{"compound": "Co3Pd", "space_group": "P-6m2", "method": "EAM (force field)", "bulk modulus [GPa]": 178}
{"compound": "CuFe5Se6", "space_group": "P-3m1", "system": "-3% uniaxial strain along [11-20]", "method": "PBEsol", "remark": "doubtful", "magnetic moment [μB per atom]": 0.55}
{"compound": "CuMgO4Pb2", "space_group": "P4/mmm, #123", "method": "MACE-MPA-0 (machine-learned potential)", "lowest optical phonon at the zone centre (negative if imaginary) [cm⁻¹]": -149.0}
{"compound": "FeLiS2", "space_group": "C2/m, #12", "method": "SevenNet-l3i5 (machine-learned potential)", "volume [Å³ per atom]": 14.3}
{"compound": "AlAs3In3P", "space_group": "R3m, #160", "system": "+1.5% (0001) biaxial strain", "method": "LDA", "lattice constant a [Å]": 4.225, "lattice constant c [Å]": 40.42, "density [g/cm³]": 5.000, "mean distance to the nearest neighbour [Å]": 2.528, "shortest distance from P to its first shell of neighbours [Å]": 2.526, "longest distance from P to its first shell of neighbours [Å]": 2.563}
{"compound": "InGa3P3As", "space_group": "Amm2", "method": "PBEsol", "computed band gap [eV]": 0.83}
{"compound": "ordered In0.5Al0.5N", "space_group": "I-42d, #122", "system": "+3.6% (001) biaxial strain", "method": "PBEsol", "remark": "doubtful", "mean electronic relative permittivity": 6.418, "long-wavelength refractive index (mean over directions)": 2.533}
{"compound": "F6KNaV", "space_group": "F-43m, #216", "method": "HSE06", "largest spin moment on one atom [μB]": 1.008}